Computed values

| crystal | symmetry | theory | result |
|---|---|---|---|
| GaNTiY2 | P4/mmm, No. 123 | r2SCAN meta-GGA | Js 0.21 T; spin polarization at the Fermi level -1 % |
| Ba4Ca3Sr2 | C2/m, No. 12 | r2SCAN meta-GGA | Js 0.003 T; spin polarization at the Fermi level -44 % |
| RhY8Zn2 | C2/m, No. 12 | r2SCAN meta-GGA | Js 0.013 T; spin polarization at the Fermi level 0.0 % |
| AsEuIO2 | P2_1/m, No. 11 | r2SCAN meta-GGA | Js 0.73 T |